DFT results

Crystal; Symmetry; System; Functional; Remark; Isotropic ²⁷Al HFCC [MHz]; Axial part b of the aluminum-27 hyperfine interaction (A∥ = A_iso + 2b) [MHz]
wurtzite AlN; P63mc, no. 186; V(N), charge 0, spin 1/2, about Cs symmetry, nucleus: Al with 3 N at 1.88 to 1.90 Å, with the most spin; HSE06; the isotropic part lacks core polarization; 195; 15.2